Computed values

Compound, Space group, Case, Method, Remark, Result
RuCl2(CO)3(ads) → RuCl(CO)3(ads) + Cl(ads) on Ru(0001) at a Zn precoverage of 15.7 nm⁻², -, cell cross-section 1.02 nm^2, harmonic transition-state theory on optB88-vdW//rev-vdW-DF2, "the same calculation in rev-vdW-DF2 missed its lab check on clean surfaces' barriers; may be too fast, as any rise to the separated fragments isn't counted", log₁₀ of the surface reaction probability per collision from the gas phase at 300 °C 0.0
otherwise clean Ge(001)-2×1, -, "reaction Si2H5* → SiH(SiH3)* + H* (decomposition of an adsorbed fragment; the group's H moves to a surface Ge atom that is bonded to its site, and its Si atom bonds to a surface Ge atom that is bonded to its site) at neighbouring atoms of two dimers in one row (Ge-Si2H5 and Ge-H), 2.56 nm² cell", rev-vdW-DF2//r2SCAN+rVV10, not checked against measurements, reaction energy for forming the product at the most favorable site found 0.28 eV
Zn solute at the Σ5 (310)[001] STGB in bcc W, -, "substitutional (W replaced), solute loading 1.26 atoms per nm²", PBEsol + spin-orbit coupling + Landauer transport, the same calculation in r2SCAN missed its lab check on pure metals' clean boundaries; may not be converged, ΔγGB (specific resistance change from the clean GB) 0.21 fΩ m²; specific resistance 1.45 fΩ m²; mean reflection coefficient for electrons 53.9 %; Landauer conductance per unit area 0.3716 ×10¹⁵ S/m²
lone Sc atom on a substrate-free pristine GaSe single layer, -, -, r2SCAN+rVV10, this method missed its lab check; may not be converged, saddle-point energy for permeation relative to the free atom -1.74 eV; ETS for penetration vs. bulk Sc 2.46 eV
adsorbed NH3 → adsorbed NH2 + adsorbed H on Ir(111) bearing 2.5 Me-amd ligands per nm², -, "1.61 nm² cell, Me-amd: N,N'-dimethylacetamidinate", optB88-vdW//rev-vdW-DF2, the same calculation in rev-vdW-DF2 missed its lab check on clean surfaces' barriers; any barrier to entering the layer is left out, "transition-state level on the energy profile, with the gas-phase reactant as zero 0.26 eV"
neutral Si–N hydrolysis of SiF3-NHSiF3 (Si3N4 cluster model) in water, -, "associative pathway in pure water, 3 extra explicit H2O", ωB97M-V/SMD//B3LYP-D4, this method missed its lab check, TS4 Gibbs energy ΔG referenced to the separate reactants at 25 °C (Si–N bond rupture) -5.0 kJ/mol; ΔG of the product complex vs. separated reactants (25 °C) -24.6 kJ/mol
non-crystalline In2O3, -, "reaction In-O + NH3 → In-NH2 + H-O of one molecule with one In-O bond, at one 2.1 Å bond picked for a low transition state, with the attacked In bonded to 5 O, and the leaving O to 4 In at angles of 109°, 122° and 123° to the bond, with the molecule beside it, before it reacts", r2SCAN+rVV10, a learned potential made the glass; other bonds change too, "d(In–O) between the attacked and leaving atoms 2.21 Å; interatomic distance from the attacked In center to the N of the reacting molecule 2.86 Å; N–H distance (N from the molecule, H the transferred atom) 1.04 Å; O(leaving)–H(transferred) distance 1.54 Å"
the gas-phase dissociative electron attachment e⁻ + TiH(vinyl)3 → TiH(vinyl)2⁻ (rearranged) + C2H3, -, -, ωB97M-V//ωB97X-D3(BJ), "not checked against measurements; unsure, as CCSD(T) disagrees", thermodynamic threshold (T = 0 K) 1.99 eV
a shorted capacitor of polar (Pca21) ZrO2 (111) between Ru(0001) electrodes, -, "6 cation planes thick, hcp Ru strained to fit the film, abrupt single-domain model, polarization counted from cubic fluorite, with 1/2 N added for each outermost cation at its top interface, polarized away from the top interface", LDA on r2SCAN+rVV10 geometries, the same calculation in HSE06 missed its lab check, Schottky barrier for electrons ΦBn (P away from the contact) 1.60 eV; φBn at the interface where P points from the film into the electrode 1.56 eV; hole barrier height for polarization directed away from the interface 2.18 eV; hole barrier height for polarization directed toward the interface 2.21 eV
amorphous In-Zn oxide (In:Zn = 1:2), -, "Zn atom (neighbours O at 1.94, 1.96 and 2.01 Å; H at 1.66 Å; nearest metal Zn at 2.58 Å; 1.66 Å from the defect) at interstitial H (charge -1; as H on metal; nearest metals Zn at 1.7 Å, Zn at 1.7 Å, Zn at 2.6 Å, Zn at 2.7 Å and Zn at 2.9 Å)", r2SCAN ΔSCF, "not checked against measurements; a learned potential made the glass; usually not the lowest form at this charge; includes a lasting rearrangement of the glass; without the cell's charged background, about 0.2 eV higher per unit of positive charge", "Zn 2p chemical shift in binding energy, referenced to the average of all Zn sites in the defect-free film 0.15 eV"
h-BN, P63/mmc, "Be on B's site next to C on N's site, at the measured lattice, charge 0, spin 1, about C2v symmetry, nucleus: B with 3 N at 1.42 to 1.47 Å, 4.02 Å from the atom with the most spin, mean of 2 alike", r2SCAN on HSE06 geometries, the ground state is unsure; in a test radical the isotropic part was over 25% off the all-electron value, a_iso(¹¹B) 3.82 MHz; b(¹¹B) (A∥ = a + 2b) 1.02 MHz
process Mo(NH3)I2(a) → Mo(NH2)(HI)I(a) on a β-Mo2N(001) slab terminated by Mo/N, -, -, harmonic transition-state theory on rev-vdW-DF2, "this method missed its lab check on barriers; the barrier may be far too high, as the path may not begin at the reactant's lowest pose; only an estimate, as no saddle converged", lg(k_fwd/s⁻¹) at 200 °C -9.8; lg(k_fwd/s⁻¹) at 300 °C -5.6; lg(k_fwd/s⁻¹) at 400 °C -2.7; common logarithm of the rate constant of the back reaction in s⁻¹ at 300 °C 4.1
"strontium-doped monoclinic Hf0.5Zr0.5O2, S.G. P21/c, 3.12% cation-site doping, O-site vacancies 1.56% compensating and 1.56% uncompensated", -, "fully relaxed, single Zr16Hf15SrO62 SQS", r2SCAN+rVV10, not checked against measurements, bulk modulus K (VRH) 168 GPa; polycrystalline shear modulus in the Hill approximation 92 GPa
the fifth transition state in the aqueous oxidation of the Si-H bond of SiF3-H by H2O2 with F⁻, -, "3 further explicit waters, etchant at 1 mol/L, its parts already together, multistep oxidation; at this point: H-O forms, Si-H breaks and O-O breaks", ωB97M-V/SMD//B3LYP-D4, -, Wiberg bond index of the Si–H bond to the leaving group 0.57; intrinsic atomic orbital partial charge on the central silicon atom 1.80 e; q_IAO(leaving H) -0.22 e
stibnite Sb2S3, -, "Ta_Sb, 4c Wyckoff site, 5 S neighbors, mean distance 2.70 Å", DFT-HSE06, a lower state may be missing, ZPL energy for hole capture by the +1 charge state 1.33 eV; reorganization energy for hole capture by the q = +1 defect 0.35 eV; average phonon energy for hole capture in charge state +1 25 meV; lower limit on the Huang–Rhys factor for hole capture by a center of charge +1 13.9; classical hole capture barrier from the configuration coordinate diagram (initial charge +1) 0.68 eV; PL peak position for radiative hole capture by the +1 charge state 0.98 eV
Ni monomer on Pd(111), -, -, DFT-PBEsol, the same calculation in r2SCAN+rVV10 missed its lab check on metal adatoms, ΔE_ads from the free atom (negative = exothermic) -4.039 eV
IrCl3* on Si-terminated IrSi(011) (b < a < c) at a preadsorbed Cl coverage of 7.6 nm⁻², -, cell cross-section 1.57 nm^2, rev-vdW-DF2, "the layer rearranges into a higher form than its reference, and a lower one may exist; an adsorbed state may be short-lived", "shortest interfacial Ir–Si bond, adsorbate Ir to surface Si 2.33 Å; shortest bond from adsorbate Ir to surface Ir 2.81 Å; shortest interfacial Cl–Ir bond, adsorbate Cl to surface Ir 2.55 Å; longest Ir-Cl bond length in the adsorbate 2.40 Å"
bare Pt(111), -, "reaction NMe2* → MeN=CH2* + H* (ligand's decomposition on a metal; following HNMe2 → NMe2* + H), 1.07 nm² cell", transition-state theory on r2SCAN+rVV10, its electronic state is in doubt, log10(k/s⁻¹) at 100 °C 11.0; log10(k/s⁻¹) at 200 °C 11.1; log10(k/s⁻¹) at 300 °C 11.3; log10(k/s⁻¹) at 400 °C 11.4
amorphous In-Ga-Zn oxide (In:Ga:Zn = 2:1:2), -, "O atom (bonded to 2 In and 1 Ga; 2.90 Å from the defect) at interstitial H (charge -1; as H on metal; nearest metals Zn at 1.7 Å, Zn at 1.8 Å, In at 3.0 Å, Ga at 3.0 Å and In at 3.2 Å)", DFT-r2SCAN, "not checked against measurements; a learned potential made the glass; usually not the lowest form at this charge; without the cell's charged background, about 0.2 eV higher per unit of positive charge; with the core hole its sign may differ", initial-state O 1s core-level shift (CLS) from the mean O binding energy in the defect-free film 0.07 eV; initial-state oxygen 1s core-electron binding energy minus that of the same atom without the defect 0.06 eV
amorphous indium zinc oxide with an atomic In:Zn ratio of 1:5, -, "O atom (bonded to 4 Zn; 2.87 Å from the defect) at interstitial H (charge -1; as H on metal; nearest metals Zn at 1.7 Å, Zn at 1.8 Å, Zn at 2.2 Å, Zn at 2.7 Å and Zn at 2.7 Å)", DFT-r2SCAN, such values missed their lab check; a learned potential made the glass; usually not the lowest form at this charge, ¹⁷O quadrupolar coupling constant C_Q 2.30 MHz; EFG tensor asymmetry 0.33
wurtzite AlN, P63mc, "Os on Al's site, charge 0, spin 1/2, about Cs symmetry, nucleus: Al with 4 N at 1.89 to 1.92 Å, 3.3 Å from the atom with the most spin, mean of 2 alike", DFT-HSE06, the isotropic part lacks core polarization, smallest-magnitude principal value of the ²⁷Al hyperfine tensor 3.09 MHz; intermediate-magnitude principal value of the ²⁷Al hyperfine tensor 3.40 MHz; largest-magnitude principal value of the ²⁷Al hyperfine tensor 4.82 MHz
Zn vacancy with added H near the interface of amorphous Al2O3 on ZnO(11-20), -, distance from interface 1 into the ZnO: 2.3 Å, DFT-HSE06, one site in one model; the defect moves or rebonds away from this site; not checked against measurements, "H dissociation energy to an interstitial site 5.5 Å into ZnO, EF at EV of ZnO (positive if bound) 0.77 eV"
formation of [Co(C3H4N2)(H2O)5]³⁺ from [Co(H2O)6]³⁺ and C3H4N2 in water with loss of H2O, -, "ligand, in any protonation state: imidazole", PBE0-D3(BJ)/SMD//B3LYP-D4 with 12 explicit outer waters, the same calculation in ωB97M-V/SMD missed its lab check; the method's mean absolute error on like measurements is 3.3 log units; a species may have a lower form, log K for binding at 25 °C 10.7
rutile (TiO2), -, "Cu_Ti, spin state with total moment 1 μB for defect charge -2 and 0 μB for defect charge -3", HISS, "the carrier changes its orbital on the way; depends on the cell's size; the host also self-traps holes; such barriers missed their lab check, and real ones can be far lower", "Marcus hole-capture barrier, q = -3 2.23 eV"
H at an interstitial site in amorphous In-Si oxide (In:Si = 5:1 at. ratio), -, "structure 1, 155 atoms per cell", DD-PBE0 + transition-state theory with r2SCAN prefactors, "a learned potential made the glass; the activation energy is too high, to judge by measurements on In-Ga-Zn oxides", "diffusion activation energy of the defect (charge state +1, 100–400 °C) 1.09 eV; Arrhenius pre-exponential of the diffusivity as log10(D0 in cm²/s), q = +1, T = 100–400 °C -2.0"
the gas-phase oxidative addition RuH2(PF3)3 + CH3CH2I → RuH2(C2H5)I(PF3)3, -, -, transition-state theory with Eckart tunneling on r2SCAN-D4//ωB97X-D3(BJ), the same calculation in ωB97M-V missed its lab check on rates; may be far slower at low pressure; backside and radical paths weren't searched, base-10 logarithm of the limiting high-pressure rate constant k∞ in cm³ molecule⁻¹ s⁻¹ at 100 °C -24.3; base-10 logarithm of the limiting high-pressure rate constant k∞ in cm³ molecule⁻¹ s⁻¹ at 200 °C -22.6; base-10 logarithm of the limiting high-pressure rate constant k∞ in cm³ molecule⁻¹ s⁻¹ at 300 °C -21.5; base-10 logarithm of the limiting high-pressure rate constant k∞ in cm³ molecule⁻¹ s⁻¹ at 400 °C -20.6
Au, Fm-3m, P on Au's site, DFT-PBEsol, this method missed its lab check, "V_rel 0.1 Å³; rate of change of formation energy with (111) in-plane biaxial tensile strain -1 meV/%; strain sensitivity of the defect formation energy under [100] uniaxial tensile stress, signed minimum over orientations -4 meV/%; strain derivative of the defect formation energy for uniaxial stress along [100] (tensile strain positive), maximum over defect orientations 2 meV/%"
P, Cmce, "cleavage on the (010) plane, black-phosphorus-type structure, axes a < c < b", r2SCAN+rVV10, this method missed its lab check; leaves out plastic flow and lattice trapping, lowest mode-I Griffith critical stress intensity KG among all crack-front directions 0.096 MPa m^0.5; Griffith fracture toughness K_Ic (max. over crack front orientations) 0.146 MPa m^0.5
S_O near the a-HfO2/monolayer MoS2 interface, -, "0.9 Å into the amorphous HfO2 from interface 2, at a site bonded to 3 Hf, Fermi level at the VBM of monolayer MoS2, against orthorhombic S8 and O2 molecules", HISS, one site in one model; includes a wider rearrangement of the stack; not checked against measurements, "ΔEf, charge state +1 1.65 eV"
amorphous indium gallium oxide with an atomic In:Ga ratio of 1:5, -, "O atom (bonded to 3 Ga; 3.07 Å from the defect) at an O vacancy holding one H (charge -1; as H on metal; the missing O was bonded to 1 In and 2 Ga; nearest metals In at 1.8 Å, Ga at 2.0 Å, Ga at 2.2 Å, Ga at 3.3 Å and Ga at 3.5 Å)", DFT-r2SCAN, "such values missed their lab check; a learned potential made the glass; metals trap two of the electrons, and in HSE06 such forms are almost never as stable as charge +1", ¹⁷O quadrupolar coupling constant C_Q 5.08 MHz; EFG tensor asymmetry 0.31
α-cristobalite SiO2(101) surface with 4.9 single silanol groups/nm², -, "reaction O-Al(NMe2)2* + NH3 → O-Al(NH2)(NMe2)* + HNMe2 (co-reactant's ligand exchange; following O-H* + Al(NMe2)3 → O-Al(NMe2)2* + HNMe2; the grafted Al is bonded to one O and one OH of the surface), slab area 1.63 nm² per cell", HSE06-D3(BJ)//r2SCAN+rVV10 with a CCSD(T) cluster correction, r2SCAN+rVV10 missed its lab check on barriers; a higher saddle may lie on the way; the saddle covers only a later part of the step; the saddle covers only part of the step, backward activation energy from the adsorbed product complex 0.30 eV
dissociation of adsorbed N2H4 to adsorbed NH2NH and H on Rh(211) with 1.7 preadsorbed acetylacetonate ligands per nm², -, "1.78 nm² cell, acac: acetylacetonate", RPBE//rev-vdW-DF2, the clean surface's cell may differ in width, "TS energy shift, covered minus clean surface, gas-referenced 0.21 eV"